Simulation summary

| Compound | Symmetry | Theory | Result |
|---|---|---|---|
| Sn7Se2Te5 | C2/m | PBEsol | GH 30.03 GPa; Young's modulus E in the Hill approximation 74.62 GPa; VRH Poisson's ratio 0.242; polycrystalline P-wave velocity 3.687 km/s; speed of sound (shear waves, polycrystal) 2.150 km/s; θD from the mean sound velocity 229.3 K |
| Ca2CuInS4 (calcium copper indium sulfide) | I-42m | PET-MAD-S 1.6 (machine-learned potential) | GH 8.52 GPa; Young's modulus E in the Hill approximation 24.24 GPa; second-order elastic constant C11 56.72 GPa; second-order elastic constant C12 49.09 GPa; second-order elastic constant C13 47.21 GPa; second-order elastic constant C33 67.63 GPa |
| CaZn3O4 (calcium zinc oxide) | P-4m2 | MACE-MPA-0+D3(BJ) (machine-learned potential) | GH 21.44 GPa; Young's modulus E in the Hill approximation 60.30 GPa; second-order elastic constant C11 172.9 GPa; second-order elastic constant C12 68.55 GPa; second-order elastic constant C13 97.82 GPa; second-order elastic constant C33 109.4 GPa |
| Li4Al4SiGe3 | P-43m | PET-OMAD-S (machine-learned potential) | GH 45.60 GPa; Young's modulus E in the Hill approximation 108.7 GPa; frequency of the highest optical mode at Γ in the computed cell 398.0 cm-1; mixing energy relative to LiAlGe and LiAlSi in the F-43m structure -0.124 meV/atom; VRH Poisson's ratio 0.192; polycrystalline P-wave velocity 6.290 km/s |
| Na2RbRhCl6 (sodium rubidium rhodium chloride) | R3 | PBEsol | GH 6.48 GPa; Young's modulus E in the Hill approximation 16.87 GPa; second-order elastic constant C11 26.69 GPa; second-order elastic constant C12 11.65 GPa; second-order elastic constant C13 7.82 GPa |
| Rb2YScSe3S | Pm | SevenNet-0 (machine-learned potential) | GH 20.30 GPa; Young's modulus E in the Hill approximation 51.74 GPa; frequency of the highest optical mode at Γ in the computed cell 239.3 cm-1; mixing energy relative to Rb2YScSe4 and Rb2YScS4 in the P2/m structure 0.037 meV/atom; VRH Poisson's ratio 0.275; polycrystalline P-wave velocity 3.988 km/s |
| PbMg3TeSSe2 | Cm | MACE-MPA-0 (machine-learned potential) | GH 10.74 GPa; Young's modulus E in the Hill approximation 29.03 GPa; VRH Poisson's ratio 0.351; polycrystalline P-wave velocity 3.377 km/s; speed of sound (shear waves, polycrystal) 1.617 km/s; θD from the mean sound velocity 173.8 K |
| Y2HfO3 | I4/mmm | MACE-MPA-0 (machine-learned potential) | GH 47.92 GPa; Young's modulus E in the Hill approximation 131.6 GPa; second-order elastic constant C11 235.2 GPa; second-order elastic constant C12 137.0 GPa; second-order elastic constant C13 138.3 GPa; second-order elastic constant C33 264.6 GPa |
| Ba2ZrNbO6 (barium zirconium niobium oxide) | Fm-3m | SevenNet-0 (machine-learned potential) | GH 73.24 GPa; Young's modulus E in the Hill approximation 188.8 GPa; second-order elastic constant C11 272.7 GPa; second-order elastic constant C12 86.94 GPa; second-order elastic constant C44 62.44 GPa; VRH Poisson's ratio 0.289 |
| AgBi3S6 | P-1 | MACE-MPA-0 (machine-learned potential) | GH 11.92 GPa; Young's modulus E in the Hill approximation 32.46 GPa; VRH Poisson's ratio 0.361; polycrystalline P-wave velocity 3.001 km/s; speed of sound (shear waves, polycrystal) 1.400 km/s; θD from the mean sound velocity 159.8 K |
| CoNi3 | R-3m | PET-OMat-S (machine-learned potential) | GH 97.13 GPa; Young's modulus E in the Hill approximation 250.4 GPa; second-order elastic constant C11 357.7 GPa; second-order elastic constant C12 133.5 GPa; second-order elastic constant C13 103.9 GPa; second-order elastic constant C33 379.6 GPa |
| NaSeO4 | P-1 | MACE-MPA-0 (machine-learned potential) | GH 14.02 GPa; Young's modulus E in the Hill approximation 36.03 GPa; VRH Poisson's ratio 0.285; polycrystalline P-wave velocity 3.921 km/s; speed of sound (shear waves, polycrystal) 2.152 km/s; θD from the mean sound velocity 288.5 K |
| K2PbHfTe4 (potassium lead hafnium telluride) | P2/m | SevenNet-0 (machine-learned potential) | GH 9.79 GPa; Young's modulus E in the Hill approximation 25.66 GPa; VRH Poisson's ratio 0.311; polycrystalline P-wave velocity 2.529 km/s; speed of sound (shear waves, polycrystal) 1.324 km/s; θD from the mean sound velocity 133.2 K |
| NaMgBO3 | P-1 | PBEsol | GH 41.78 GPa; Young's modulus E in the Hill approximation 108.2 GPa; VRH Poisson's ratio 0.295; polycrystalline P-wave velocity 7.207 km/s; speed of sound (shear waves, polycrystal) 3.884 km/s |
| HfZrSn2S8 (hafnium zirconium tin sulfide) | C2/m | MACE-MPA-0 (machine-learned potential) | GH 23.01 GPa; Young's modulus E in the Hill approximation 58.08 GPa; VRH Poisson's ratio 0.262; polycrystalline P-wave velocity 4.034 km/s; speed of sound (shear waves, polycrystal) 2.291 km/s; θD from the mean sound velocity 262.5 K |
| Mg-Sc-Ni compound MgSc2Ni | P4/mmm | MACE-MPA-0 (machine-learned potential) | GH 29.81 GPa; Young's modulus E in the Hill approximation 76.69 GPa; second-order elastic constant C11 112.1 GPa; second-order elastic constant C12 33.69 GPa; second-order elastic constant C13 47.88 GPa; second-order elastic constant C33 66.48 GPa |
| Nb-Ag compound Nb8Ag | I4/mmm | PET-OMat-S (machine-learned potential) | GH 37.07 GPa; Young's modulus E in the Hill approximation 103.4 GPa; second-order elastic constant C11 225.8 GPa; second-order elastic constant C12 125.7 GPa; second-order elastic constant C13 133.1 GPa; second-order elastic constant C33 230.4 GPa |
| Tl2HfZrS4Cl2 | Pm | PBEsol | GH 11.78 GPa; Young's modulus E in the Hill approximation 31.23 GPa; frequency of the highest optical mode at Γ in the computed cell 326.3 cm-1; mixing energy relative to TlHfS2Cl and TlZrS2Cl in the P21/m structure 0.245 meV/atom; VRH Poisson's ratio 0.325; polycrystalline P-wave velocity 2.829 km/s |
| Ti4BN3 | Pm-3m | PET-OMAD-S (machine-learned potential) | GH 166.9 GPa; Young's modulus E in the Hill approximation 408.2 GPa; second-order elastic constant C11 520.8 GPa; second-order elastic constant C12 107.9 GPa; second-order elastic constant C44 144.8 GPa; VRH Poisson's ratio 0.223 |
| TaNb3C4 | Pm-3m | MACE-MPA-0 (machine-learned potential) | GH 188.7 GPa; Young's modulus E in the Hill approximation 479.5 GPa; second-order elastic constant C11 690.0 GPa; second-order elastic constant C12 178.3 GPa; second-order elastic constant C44 153.6 GPa; VRH Poisson's ratio 0.271 |
| HgZn4Se3Te2 | R3m | Stillinger-Weber (force field) | GH 25.39 GPa; Young's modulus E in the Hill approximation 67.71 GPa; second-order elastic constant C11 115.1 GPa; second-order elastic constant C12 55.80 GPa; second-order elastic constant C13 44.62 GPa; second-order elastic constant C33 94.40 GPa |
| K2YSbTe4 | P2/m | PET-OMat-S (machine-learned potential) | GH 16.06 GPa; Young's modulus E in the Hill approximation 39.96 GPa; VRH Poisson's ratio 0.244; polycrystalline P-wave velocity 3.230 km/s; speed of sound (shear waves, polycrystal) 1.879 km/s; θD from the mean sound velocity 187.1 K |
| MgScPtZn | F-43m | PET-MAD-S 1.6 (machine-learned potential) | GH 40.00 GPa; Young's modulus E in the Hill approximation 105.5 GPa; second-order elastic constant C11 121.2 GPa; second-order elastic constant C12 84.95 GPa; second-order elastic constant C44 67.43 GPa; VRH Poisson's ratio 0.319 |
| Sr-Y-Zn compound SrYZn | P4/nmm | MACE-MPA-0 (machine-learned potential) | GH 13.00 GPa; Young's modulus E in the Hill approximation 33.65 GPa; second-order elastic constant C11 40.76 GPa; second-order elastic constant C12 18.54 GPa; second-order elastic constant C13 22.82 GPa; second-order elastic constant C33 35.27 GPa |
| FeAlGe (iron aluminum germanide) | P4/nmm | PET-OMat-S (machine-learned potential) | GH 72.32 GPa; Young's modulus E in the Hill approximation 182.6 GPa; second-order elastic constant C11 225.9 GPa; second-order elastic constant C12 51.49 GPa; second-order elastic constant C13 86.22 GPa; second-order elastic constant C33 264.6 GPa |
| Ti-Rh-Pt-Ga compound Ti2RhPtGa2 | P-6m2 | SevenNet-l3i5 (machine-learned potential) | GH 23.63 GPa; Young's modulus E in the Hill approximation 67.77 GPa; second-order elastic constant C11 237.4 GPa; second-order elastic constant C12 192.8 GPa; second-order elastic constant C13 124.8 GPa; second-order elastic constant C33 206.7 GPa |
| Pt-Ag-Li-Au compound Pt4Ag6LiAu | I4/mmm | PBEsol | GH 45.56 GPa; Young's modulus E in the Hill approximation 124.4 GPa; second-order elastic constant C11 191.3 GPa; second-order elastic constant C12 147.1 GPa; second-order elastic constant C13 131.0 GPa; second-order elastic constant C33 185.0 GPa |
| CsRbS2 (cesium rubidium sulfide) | Pmc21 | PET-OMAD-S+D3(BJ) (machine-learned potential) | GH 11.99 GPa; Young's modulus E in the Hill approximation 30.36 GPa; VRH Poisson's ratio 0.266; polycrystalline P-wave velocity 3.034 km/s; speed of sound (shear waves, polycrystal) 1.714 km/s; θD from the mean sound velocity 185.3 K |
| SnGe4Se4Te | R3m | SevenNet-l3i5 (machine-learned potential) | GH 15.62 GPa; Young's modulus E in the Hill approximation 40.95 GPa; second-order elastic constant C11 76.10 GPa; second-order elastic constant C12 27.84 GPa; second-order elastic constant C13 27.31 GPa; second-order elastic constant C33 34.60 GPa |
| GaTaO4 | F-43m | PBEsol | GH 17.97 GPa; Young's modulus E in the Hill approximation 50.70 GPa; second-order elastic constant C11 109.5 GPa; second-order elastic constant C12 86.92 GPa; second-order elastic constant C44 24.55 GPa |
| Rb2SeI6 | Fm-3m | PET-MAD-S 1.6 (machine-learned potential) | GH 5.93 GPa; Young's modulus E in the Hill approximation 15.12 GPa; second-order elastic constant C11 16.84 GPa; second-order elastic constant C12 8.38 GPa; second-order elastic constant C44 7.44 GPa; VRH Poisson's ratio 0.275 |
| SrCaHgF6 (strontium calcium mercury fluoride) | Imm2 | PBEsol | GH 27.88 GPa; Young's modulus E in the Hill approximation 75.44 GPa; frequency of the highest optical mode at Γ in the computed cell 354.1 cm-1; mixing energy relative to Ca2HgF6 and Sr2HgF6 in the Immm structure 4.810 meV/atom; VRH Poisson's ratio 0.353; polycrystalline P-wave velocity 4.663 km/s |